Computed values

Calculations on the recoil ejection of HfF2 from the surface of fluorinated monoclinic HfO2(-111), with 18.3 F per nm², then modified (O replaced by 2 F: 2.3 per nm²) (1.31 nm² cell, 0 K, initial velocity along the outward normal given to the whole HfF2 unit, which is anchored by 5 Hf-F bonds and whose Hf sits 1.52 Å below the top atom) with r2SCAN molecular dynamics (remark: not checked against measurements) yield an estimated kinetic energy of outward center-of-mass motion of escaped HfF4 for a recoil of 10.59 eV of 0.77 eV, an estimated kinetic energy of outward center-of-mass motion of escaped HfF4 for a recoil of 13.33 eV of 3.07 eV and an estimated kinetic energy of outward center-of-mass motion of escaped HfF4 for a recoil of 22.21 eV of 11.61 eV.